DFT results

When the (101) surface of Ta4MnSi (P4/mcc) (5.8 Å film) is calculated with r2SCAN, the surface energy is 2.74 J/m².
When a Cu2Se3Si(100) slab (Cmc21, No. 36) (11.5 Å thick layer) is calculated with vdW-DF3-opt1 (remark: doubtful: it includes the strain energy of another functional's geometry), the surface energy is 0.33 J/m².
When a Pb5SnTe6(010) slab (C2/m, No. 12) (20.4 Å thick layer) is calculated with WC (remark: doubtful: it includes the strain energy of another functional's geometry), the surface energy is 0.44 J/m².
When a CuGe2P3(010) slab (Cc, No. 9) (5.7 Å thick layer) is calculated with PET-OMAD-S (machine-learned potential), the surface energy is 0.86 J/m².
When a pyrite-type MgTe2(110) slab (7.4 Å thick layer) is calculated with r2SCAN, the surface energy is 0.50 J/m².
When the (010) surface of MgTe (Pmmn) (7.0 Å film) is calculated with LDA (remark: doubtful: it includes the strain energy of another functional's geometry), the surface energy is 0.34 J/m².
When an AuPt2Zn7(11-20) slab (P3m1, No. 156) (6.4 Å thick layer) is calculated with HSE06 (remark: doubtful: it includes the strain energy of another functional's geometry), the surface energy is 0.89 J/m².
We ran HSE06 on the (001) surface of Ag8In2Sn (C2/m) (12.7 Å film) (remark: doubtful: it includes the strain energy of another functional's geometry) and found that its surface energy is 0.86 J/m².